First-principles data

Crystal & Space group & Case & Functional & Remark & Result \\
\hline
Mo5W4Al & P4/mmm & - & EAM (force field) & - & lowest optical phonon frequency at Γ (imaginary shown as negative) 53.63 1/cm \\
Ba2Ru4As3P & Amm2 & - & PBEsol & - & lowest optical phonon frequency at Γ (imaginary shown as negative) 79.03 1/cm \\
VCuCd2 & P4/mmm & - & PET-OMat-S (machine-learned potential) & not the ground state & lowest optical phonon frequency at Γ (imaginary shown as negative) 87.12 1/cm \\
trigonal Sn2PbS3 & P-3m1 & in the PbSn2Se3 lattice & PET-OMat-S (machine-learned potential) & - & lowest optical phonon frequency at Γ (imaginary shown as negative) -98.27 1/cm \\
hexagonal Lu2AsTe & P63/mmc & - & MACE-MPA-0 (machine-learned potential) & - & lowest optical phonon frequency at Γ (imaginary shown as negative) 37.23 1/cm \\
Be2Cl3I & Cm & - & MACE-MPA-0+D3(BJ) (machine-learned potential) & - & lowest optical phonon frequency at Γ (imaginary shown as negative) 51.63 1/cm \\
hexagonal BaHTeI & P63mc & - & PBEsol & - & lowest optical phonon frequency at Γ (imaginary shown as negative) 28.79 1/cm; direction-averaged optical dielectric constant 4.431; direction-averaged n(0) 2.105; double refraction (ne − no) -0.069 \\
triclinic C8H6F3NO & P-1 & pressure: 4.5 GPa & r²SCAN+D3(BJ) & - & lowest optical phonon frequency at Γ (imaginary shown as negative) 66.10 1/cm \\
monoclinic Hg5S2Se2Te & C2/m & - & PET-MAD-S 1.6 (machine-learned potential) & - & lowest optical phonon frequency at Γ (imaginary shown as negative) -71.92 1/cm \\
triclinic C26H16 & P-1 & pressure: 0.5 GPa & rVV10 & - & lowest optical phonon frequency at Γ (imaginary shown as negative) 51.60 1/cm \\
tetragonal CuIr5 & P4/mmm & - & PBEsol & - & lowest optical phonon frequency at Γ (imaginary shown as negative) 73.93 1/cm \\
tetragonal Cu2AgAsSe4 & I-42m & - & SevenNet-l3i5 (machine-learned potential) & - & lowest optical phonon frequency at Γ (imaginary shown as negative) 26.30 1/cm \\
hexagonal Ga3CuNiPdY3 & P-6 & - & PBEsol & - & lowest optical phonon frequency at Γ (imaginary shown as negative) 102.4 1/cm \\
Si5GeSn4 & R3m & - & PET-MAD-S 1.6 (machine-learned potential) & - & lowest optical phonon frequency at Γ (imaginary shown as negative) 41.53 1/cm \\
orthorhombic Pt3CoSc4 & Pmm2 & - & MACE-MPA-0 (machine-learned potential) & doubtful: it relaxed to a cell whose proportions differ from the given one's by over 8% & lowest optical phonon frequency at Γ (imaginary shown as negative) 47.10 1/cm \\
rhombohedral CoCu2W & R-3m & - & PET-OMat-S (machine-learned potential) & - & lowest optical phonon frequency at Γ (imaginary shown as negative) 75.87 1/cm \\